CuAu-type In<sub>0.5</sub>Ga<sub>0.5</sub>As, complex of S incorporated on the As sublattice and a H interstitial, ordered model with (001) planes alternately In and Ga (mostly random in practice), defect charge 0, symmetry Cs by PBEsol at r2SCAN's lattice -> H–Ga bond length at the defect (64-site supercell, single k-point) 1.629 angstrom, S–Ga bond length at the defect (64-site supercell, single k-point) 2.369 angstrom
zincblende GaSb in F-43m, cubic, complex of a Sb vacancy defect and a H interstitial, charge state 0, Cs symmetry by RPBE at r2SCAN's lattice -> H–Ga bond length at the defect (64-site supercell, single k-point) 1.589 angstrom